Calculations on interstitial O in a stack of amorphous HfO2 between W(110) electrodes (3.4 Å inside the electrode from interface 1, 8.8×10¹³ per cm²) with DFT (r2SCAN) (remark: one site in one model; includes a wider rearrangement of the stack; only its sign was checked against measurements) yield a change in n-type Schottky barrier height, ΔSBH_n (positive with rising EWF) of -0.05 eV.
With LAK, we obtain for an oxygen vacancy in a stack of a-HfO<sub>2</sub> between two TaN(001) electrodes (1.9 Å from the electrode's outer plane at interface 2, at a site bonded to 2 Hf + 1 Ta, 8.0×10¹³ per cm²) (remark: one site in one model; the defect moves or rebonds away from this site; includes a wider rearrangement of the stack; another form of the defect shifts it differently; only its sign was checked against measurements) a change in n-type Schottky barrier height, ΔSBH_n (positive with rising EWF) of 0.23 eV.